First-principles data

Within RPBE, hexagonal close-packed ruthenium ([0001], [1-100] shear strain component = +1.12%) is found to have a density of states within about 0.2 eV of the Fermi level of 0.844 states/eV per atom, a mean Fermi velocity of 6.591 10⁵ m/s, an energy relative to the unstrained cell of 0.960 meV/atom and a shear stress of 1.978 GPa. ordered InCl0.5Br0.5 (P4/mmm, tetragonal) was studied in MACE-MPA-0 (machine-learned potential) (remark: without LO-TO splitting), where its highest zone-center phonon equals 105 cm⁻¹. O3-NaCrO2 (R-3m) was studied in rSCAN (remark: not the ground state), where its magnetic moment equals 0.8 μB per atom. Within DFT (PBEsol), Hf2O8SnZr (Pmm2, orthorhombic) is found to have a formation energy of -3.0 eV per atom. Within DFT (PBEsol), Hf4SnZr3 (Pmm2, orthorhombic) is found to have a longest distance from Hf to its first shell of neighbours of 3.192 Å. Within DFT-LDA, Ga3Al2P4As (Cm) (+1% uniaxial strain along [001]) is found to have a calculated smallest direct gap of 1.660 eV. AgMo (Cmmm, orthorhombic) (-1% uniaxial strain parallel to [001]) was studied in DFT (PBEsol), where its longest distance from Ag to its first shell of neighbours equals 2.911 Å and its mean transverse strain equals 0.273 %. B2NSb (Cmm2) was studied in PBE+D3(BJ), where its density of states within about 0.2 eV of the Fermi level equals 0.236 states/eV per atom and its mean Fermi velocity equals 6.525 10⁵ m/s.